Crystal  Symmetry  Case  Theory  Remark  Result
triclinic InV2O6  #2  (010) slab, outermost layer O, subsurface V  r2SCAN+U  -  surface relaxation Δz of the outer O atoms (relative to the slab center, outward positive) 0.20 Å
hexagonal ordered W0.75Mo0.25SeS  #187  (0001) slab, outermost layer Se, subsurface Mo and, on the other side, outermost layer S, subsurface W, S, Se and W  r2SCAN+rVV10  -  γ_avg 0.20 J/m²; work of cleavage 24.7 meV/Å^2; mean surface stress (fxx + fyy)/2 (tension positive) 0.0 N/m
orthorhombic ZnSiAsP  #24  aluminum at the silicon position (AlSi), in the growth that favours it most  r2SCAN with HSE06 band edges  -  E_form (EF at midgap) 0.00 eV
BaIn4  I4/mmm  (112) surface, ending in In over BaIn2  r2SCAN  -  work function Φ 3.63 eV
Zr5Ti7O24  Pc  F on O's site, site 2a at 0.28 0.18 0.07, in the growth that favours it most  r2SCAN with HSE06 band edges  further charges may be stable  E_form (EF at midgap) -1.25 eV
cubic ordered Mg0.25Hg0.75S  #215  sulfur-on-mercury antisite (SHg)  r2SCAN+rVV10 with HSE06 band edges  -  (3+/2+) triple donor level above the valence band 0.09 eV; (3+/2+) triple donor level below the conduction band 1.28 eV; (2+/+) double donor level above the valence band 0.39 eV; (2+/+) double donor level below the conduction band 0.98 eV; (+/0) donor level above the valence band 0.70 eV; (+/0) donor level below the conduction band 0.67 eV
monoclinic LiZnBr3  #11  -  r2SCAN+rVV10  -  monolayer electron affinity 2.89 eV; layer thickness d (between outermost atomic centres) 8.54 Å; d_interlayer (bulk) 9.22 Å; closest interlayer contact distance 3.96 Å
cubic ordered Cd0.75Zn0.25S  #215  (100) slab, outermost layer a half-occupied layer of Cd, subsurface 2 S, from the bulk band edges  r2SCAN  -  ionization potential (IP) 5.76 eV
Ge7Si9  Pm  Ge vacancy, site 1a at 0.63 0 0.63, in the growth that favours it most  r2SCAN with HSE06 band edges  -  defect formation energy at the valence band maximum (q = 0) 3.69 eV; defect formation energy at the valence band maximum (q = -1) 3.80 eV; defect formation energy at the valence band maximum (q = -2) 4.61 eV; defect formation energy at the valence band maximum (q = -3) 5.67 eV; defect formation energy at the valence band maximum (q = -4) 7.26 eV
orthorhombic Rh2O3  #60  copper interstitial (Cu(i))  HSE06  -  (+/0) donor level above the valence band 0.87 eV; (+/0) donor level below the conduction band 1.67 eV
Ca3Al2N4  C2/c  neutral N vacancy, site 8f at 0.12 0.32 0.02, N-rich  r2SCAN  -  ΔEf without atomic relaxation 5.10 eV; change in total magnetic moment 1 μB
orthorhombic Sc2Te3  #70  scandium self-interstitial (Sc(i))  r2SCAN+rVV10 with HSE06 band edges  further charges may be stable  (3+/2+) triple donor level above the valence band 0.51 eV; (3+/2+) triple donor level below the conduction band 0.09 eV; (2+/+) double donor level above the valence band 0.56 eV; (2+/+) double donor level below the conduction band 0.04 eV; (+/0) donor level above the valence band 0.59 eV; (+/0) donor level below the conduction band 0.01 eV
Ba5V3O12F  P63/m  F vacancy  r2SCAN with HSE06 band edges  -  zero-phonon transition energy for hole capture by the q = 0 defect 4.55 eV; E_rel (h⁺ capture at q = 0) 0.70 eV; mean phonon energy ħω for hole capture at q = 0 42 meV; lower limit on the Huang–Rhys factor for hole capture by a center of charge 0 16.7; classical hole capture barrier (q = 0) 5.35 eV; PL peak position for radiative hole capture by the 0 charge state 3.86 eV
rhombohedral ScFe6Ge4  #166  (10-11) slab, outermost layer a half-occupied layer of Sc, subsurface FeGe  r2SCAN  -  work function Φ 3.87 eV
C6H12CaMnO12  C2/c  (11-1) surface, ending in H (out of CaCH2O) over O, HO (out of H2O), H (out of H2O), CaCHO (out of CaCH2O) and HO, from the bulk band edges  r2SCAN+U+rVV10  -  EA 2.58 eV
monoclinic Ta2PdSe4S2  #12  -  r2SCAN+rVV10  -  minimum palladium–sulfur bond distance d_min 2.33 Å; minimum palladium–selenium bond distance d_min 2.46 Å; minimum tantalum–sulfur bond distance d_min 2.47 Å; minimum tantalum–selenium bond distance d_min 2.61 Å
CdZnSe2  P-4m2  interstitial Se  r2SCAN+rVV10 with HSE06 band edges  -  N_unpaired (q = +1) 1; N_unpaired (q = 0) 0.00
monoclinic LaCF  #12  (001) slab, outermost layer F, subsurface La  r2SCAN  -  surface relaxation Δz of the outer F atoms (relative to the slab center, outward positive) -0.02 Å
cubic Li3AlN2  #206  nitrogen-on-aluminum antisite (NAl)  r2SCAN with HSE06 band edges  -  N_unpaired (q = +2) 0.00; N_unpaired (q = +1) 1; N_unpaired (q = 0) 0.00; N_unpaired (q = -2) 2; N_unpaired (q = -3) 1
Ca3MgTe4  P4/mmm  (111) surface, ending in half a plane of MgTe over CaTe, from the bulk band edges  r2SCAN+rVV10  -  EA 2.97 eV
NaBNH5  Pbca  -  r2SCAN+rVV10  -  layer thickness d (between outermost atomic centres) 6.62 Å; d_interlayer (bulk) 7.07 Å; closest interlayer contact distance 2.19 Å
L12 Fe3Ga  -  neutral missing iron atom (VFe), Fe-rich  r2SCAN  -  defect formation enthalpy ΔHf 1.70 eV
hexagonal Tb3WO6(BO3)  #173  zirconium at the terbium position (ZrTb)  HSE06  further charges may be stable; 4f levels left out  (+/0) donor level above the valence band 4.18 eV; (+/0) donor level below the conduction band 0.68 eV
monoclinic AgCuO2  #12  missing copper atom (VCu)  HSE06  -  (+/-) transition level above the valence band 0.67 eV; (+/-) transition level below the conduction band 0.22 eV